DFT results

According to r2SCAN, an isolated Ta solute atom in D019 Co3Pt (remark: it replaces Co; with a chemical potential of -0.1 eV for the replaced atom) has a dissolution energy from the elemental solute of -0.62 eV.
According to r2SCAN, a dilute Mg solute in Ni3Si in Pm-3m (remark: it replaces Si; with a chemical potential of -1.75 eV for the replaced atom) has a dissolution energy from the elemental solute of -0.07 eV.
At the r2SCAN level, a dilute V solute in Bi2Ir2O7 in Fd-3m (remark: it replaces Ir; with a chemical potential of -0.69 eV for the replaced atom) shows a dissolution energy from the elemental solute of -5.58 eV.
At the r2SCAN level, an isolated Si solute atom in Cu2O5Sr2 in Pbam (remark: it replaces Cu; with a chemical potential of -0.94 eV for the replaced atom) shows a dissolution energy from the elemental solute of -8.16 eV.
At the r2SCAN level, a dilute Y solute in Pt5Se4 in P21/c (remark: it replaces Pt; with a chemical potential of -0.21 eV for the replaced atom) shows a dissolution energy from the elemental solute of -2.65 eV.
According to r2SCAN, a dilute Sc_{W} center in ditungsten nitride (W2N) in P6_3/mmc (remark: with a chemical potential of 0.0 eV for the replaced atom) has a dissolution energy from the elemental solute of -0.94 eV.
According to r2SCAN, an isolated W solute atom in alpha-tantalum hemicarbide in P-3m1 (remark: it replaces Ta; with a chemical potential of -0.64 eV for the replaced atom) has a dissolution energy from the elemental solute of 0.36 eV.
According to r2SCAN, an isolated Fe solute atom in niobium arsenide (NbAs) in I4_1md (remark: it replaces Nb; with a chemical potential of -1.35 eV for the replaced atom) has a dissolution energy from the elemental solute of 1.28 eV.
According to r2SCAN, a dilute O_{B} center in B6Ga3Ni20 in Fm-3m (remark: with a chemical potential of -0.88 eV for the replaced atom) has a dissolution energy from the elemental solute of 0.46 eV.
At the r2SCAN level, an isolated Sb solute atom in titanium mononitride (TiN) (remark: it replaces Ti; with a chemical potential of -2.86 eV for the replaced atom) shows a dissolution energy from the elemental solute of 5.47 eV.